Calculated properties

When a divacancy (V2) (Va_Ge–Va_Ge) in diamond-cubic Ge (space group Fd-3m) (at the measured lattice, charge -2, spin 1, about C2h symmetry, nucleus: Ge with 3 Ge at 2.49 to 2.51 Å, 3.35 Å from the atom with the most spin, mean of 2 alike) is calculated with HSE (remark: the ground state is unsure; probably depends on the cell's size; the isotropic part lacks core polarization), the isotropic hyperfine coupling A_iso of the ⁷³Ge nucleus is -63.8 MHz and the b(⁷³Ge) (hyperfine tensor with A∥ = a + 2b) is -2.00 MHz.
When the reaction O-H* + MoO2Cl2 → O-MoO2Cl* + HCl at a full inhibitor layer of (diethylamino)trimethylsilane (bound by SiMe3(NEt2) + H* → SiC3H9* + C4H11N; 2.8 per nm²), less one molecule per cell, on amorphous SiO2 with 4.1 OH per nm² (1.45 nm² cell, gas at 10 Pa) is calculated with transition-state theory on r²SCAN+rVV10 (remark: not checked against measurements; one patch of a glass that a learned potential made; the slab has a lower form; with estimated vibrations), the lg(k_des/s⁻¹) for gaseous product desorption, T = 400 °C is 12.0 and the log10 of the probability of reaction per gas-surface collision at 400 °C is -5.9.